Within r2SCAN meta-GGA, ErMgRuH$_{6}$ (space group F$\bar{4}$3m, no. 216) is found to have a volume of 8.8 Å³ per atom.
MnSeS (space group Pmn2$_{1}$, no. 31) was studied in r2SCAN meta-GGA, where its volume equals 20.5 Å³ per atom.
Within r2SCAN meta-GGA, PrMg$_{2}$Rh$_{2}$Zn$_{2}$ (space group P4$_{2}$/mnm, no. 136) is found to have a volume of 17.8 Å³ per atom.
LiZnHB$_{2}$O$_{5}$ (space group P1, no. 1) was studied in HSE06 hybrid DFT, where its volume equals 10.2 Å³ per atom.